DFT results

Calculations on Ca7Mg2N6 in C2/m with r²SCAN yield an electron mass (at 19° from [10−1]) of 0.26 m_e, an electron mass (along b) of 0.36 m_e and an electron mass (at 22° from [101]) of 0.39 m_e.
Calculations on SrSi6 in Cmcm with r²SCAN yield a mean interband ε2 from 800 to 2500 nm of 12.
With r²SCAN, we obtain for Mg4AuSn in R-3m a states at the Fermi level of 0.37 per eV per atom.
With r²SCAN, we obtain for Fe$_{6}$CoGe in P4/mmm, tetragonal an absorption of a small sphere in water (400 to 700 nm) of 16 μm²/μm³ and an absorption of a small sphere in water (700 to 1350 nm) of 4.9 μm²/μm³.
With r²SCAN, we obtain for Sr$_{3}$Ag$_{2}$Zn$_{9}$ in Immm, orthorhombic an interband ε2 (0.5 eV) of 100, an interband ε2 (0.75 eV) of 63, an interband ε2 (1 eV) of 43, an interband ε2 (1.25 eV) of 36, an interband ε2 (1.5 eV) of 29 and an interband ε2 (2 eV) of 13.
With r²SCAN+U+rVV10, we obtain for (NH$_{4}$)$_{3}$KCu$_{2}$Cl$_{8}$·4H$_{2}$O in P$\bar{4}$, tetragonal an electrons per atom (filled shells, N 2p) of 4.2, a band centre from the valence band top (filled shells, N 2p) of -7.59 eV, an electrons per atom (filled shells, H 1s) of 0.4, a band centre from the valence band top (filled shells, H 1s) of -7.65 eV, an electrons per atom (filled shells, Cl 3p) of 5.7 and a band centre from the valence band top (filled shells, Cl 3p) of -1.30 eV.
Calculations on Y2Ir3Si5 in Ibam with r²SCAN yield a colour CIELAB (L*) of 69, a colour CIELAB (a*) of 4, a colour CIELAB (b*) of 0.00 and a colour CIELAB (C*) of 4.
With r²SCAN+U, we obtain for TaMoO$_{4}$ in Cmmm, orthorhombic an electrons per atom (filled shells, Ta 5d) of 2.3, a band centre from the valence band top (filled shells, Ta 5d) of -5.61 eV, an electrons per atom (filled shells, Mo 4d) of 4.0, a band centre from the valence band top (filled shells, Mo 4d) of -2.80 eV, an electrons per atom (filled shells, O 2p) of 4.9 and a band centre from the valence band top (filled shells, O 2p) of -4.30 eV.
Calculations on tetragonal F8 I1 K2 Rb1 in I-4m2 with HSE06 yield a theoretical least direct gap of 5.61 eV, a theoretical band gap with spin-orbit coupling of 4.93 eV and a theoretical least direct gap with spin-orbit coupling of 5.06 eV.
Calculations on Au$_{5}$Sb in C2/m, monoclinic with r²SCAN yield a nearest neighbours (Au–Au) of 2.89 Å and a nearest neighbours (Au–Sb) of 2.95 Å.
Calculations on 119Sn Mössbauer spectroscopy of BaSn$_{2}$P$_{2}$ in R$\bar{3}$m, rhombohedral with r²SCAN+rVV10 yield an isomer shift against CaSnO3 or SnO2 (Sn) of 2.76 mm/s, a quadrupole splitting (Sn) of 0.64 mm/s, a field gradient Vzz (Sn) of -7.71 ×10²¹ V/m² and a field gradient's asymmetry (Sn) of 0.00.
Calculations on YGeF$_{7}$ in P2$_{1}$/c, monoclinic with r²SCAN yield a mean electron mass of 0.87 m_e.
Calculations on CoMnWO$_{6}$ in P$\bar{3}$1c, trigonal with r²SCAN+U yield an electron density of states mass of 2.5 m_e, an effective density of conduction states at 300 K of 1e+20 per cm³, a distance to the next conduction band of its spin of 0.03 eV, a distance to the conduction bottom of the other spin of 0.45 eV, a hole mass of 2.7 m_e and a hole density of states mass of 3.2 m_e.
Calculations on Mg$_{6}$Cu$_{2}$Zn in Immm, orthorhombic with r²SCAN yield a resistivity times mean free path along worst axis of 18.0 ×10⁻¹⁶ Ω m².
With r²SCAN, we obtain for Ba$_{6}$InAl in I4/mmm, tetragonal a log moment slope with log volume of 0.06 and a hydrostatic bulk modulus of 12.5 GPa.
With r²SCAN, we obtain for ZrCoPt$_{2}$ in P4/mmm, tetragonal a sizes of spin moments (with spin-orbit coupling, Co) of 1.62 μB.